DFT results

Crystal	Symmetry	Case	Functional	Remark	Result
BiSbS<sub>3</sub>	-	two-dimensional (2D) nanosheet	r2SCAN	doubtful	electron affinity (EA) 5.25 eV
monoclinic In<sub>2</sub>GaAlN<sub>4</sub>	Pc	+1.6% isotropic strain within the (001) plane	PBEsol	-	longest N–X distance (X = first-shell neighbor) 2.180 Å; out-of-plane strain ε<sub>⊥</sub> for the (001) orientation -0.849 %
orthorhombic Ba<sub>2</sub>Fe<sub>4</sub>S<sub>3</sub>Se<sub>3</sub>	Amm2	-	SevenNet-l3i5 (machine-learned potential)	-	cell volume per atom 21.5 Å^3/atom
tetragonal SnPb<sub>2</sub>Ge<sub>3</sub>	I-4m2	biaxially strained by +1.5% in the (001) plane, cell otherwise fixed	PET-MAD-S 1.6 (machine-learned potential)	-	E<sub>strain</sub> 4.381 meV per atom; average in-plane stress (tensile positive) 1.462 GPa